TASK run on interstitial O atom close to the interface of a-Al2O3 with bixbyite-type In2O3(001), 5.0 Å into the amorphous Al2O3 from interface 1, bonded to 2 Al + 1 O at charge 0, bonded to 3 Al at charge -2 (remark: one site in one model; a metastable level in HSE06; its depth differs with its charge; the same calculation in HSE06 missed its lab check) finished: 0/-1 thermodynamic transition level with respect to the VBM of bixbyite In2O3 = 1.33 eV, -1/-2 thermodynamic transition level with respect to the VBM of bixbyite In2O3 = 1.25 eV